crystal, symmetry, method, result
tetragonal NiK2O2, I4/mmm, r2SCAN+U shifted to the HSE06 gap, lowest photon energy with direct absorption coefficient α_dir ≥ 1 μm⁻¹ 4.15 eV; computed optical absorption onset relative to E_g 0.18 eV; lowest photon energy with direct absorption coefficient α_dir ≥ 10 μm⁻¹ 4.69 eV; α_direct at λ = 589 nm 0.00 per μm; ideal solar cell efficiency for a 0.5 μm thick absorber with direct absorption only 0.0 %
AgAu2F8, P-1, r2SCAN+rVV10, enthalpy of formation -1.24 eV per atom
monoclinic CdPSe2S, C2/m, DFT-HSE06, computed minimum direct band gap 2.79 eV; computed E_g^SOC 2.28 eV
tetragonal CoLaCaO4, I4mm, r2SCAN+U, "La 5d PDOS per atom integrated over occupied states 1.2; lanthanum 5d band centre (filled states only, valence band top at zero) -2.71 eV; La 4f PDOS per atom integrated over occupied states 0.2; lanthanum 4f band centre (filled states only, valence band top at zero) -1.81 eV; Co 3d PDOS per atom integrated over occupied states 7.1; cobalt 3d band centre (filled states only, valence band top at zero) -2.38 eV"